Calculated properties

Within HISS, V_N defect in the interface region of Al2O3 on GaN(0001) (3.5 Å into the GaN from interface 2, the N face, (000-1), of GaN against Al2O3, at a site bonded to 4 Ga) (remark: one site in one model; a metastable level in HSE06; not converged with the cell's size; the same calculation in HSE06 missed its lab check) is found to have a +3/+2 trap level above the GaN valence band edge of 1.17 eV. an N dangling bond bonded to two Si and one Ga, close to the interface of Si3N4 on polar GaN faces (1.4 Å into the amorphous Si3N4 from interface 1, the Ga face, (0001), of GaN against Si3N4) was studied in DFT-HSE06 (remark: one site in one model; the glass itself may hold the carrier; this method missed its lab check), where its 0/-1 trap level above the GaN valence band edge equals 0.60 eV. Within HISS, an N vacancy near the interface of SiO2 on the polar faces of GaN (1.3 Å into the GaN from interface 1, the Ga face, (0001), of GaN against SiO2) (remark: one site in one model; the defect moves or rebonds away from this site; includes a wider rearrangement of the stack; its rebonding leaves an atom further out short of a bond; the same calculation in HSE06 missed its lab check) is found to have a +3/+1 trap level above the GaN valence band edge of 2.28 eV. Within DFT-HSE06, V_N near the interface of coherently strained Al0.25Ga0.75N on GaN(0001) (6.2 Å into the GaN from interface 2, the N face, (000-1), of GaN against Al0.25Ga0.75N, at a site bonded to 4 Ga) (remark: one site in one model; this method missed its lab check) is found to have a +3/+1 trap level above the GaN valence band edge of 0.45 eV, a conduction band minimum of GaN minus the (+3/+1) charge transition level of 2.76 eV, a +3/+1 trap level above the Al0.25Ga0.75N valence band edge of 0.61 eV, a conduction band minimum of Al0.25Ga0.75N minus the (+3/+1) charge transition level of 3.11 eV, a +1/0 trap level above the GaN valence band edge of 3.10 eV and a conduction band minimum of GaN minus the (+1/0) charge transition level of 0.11 eV.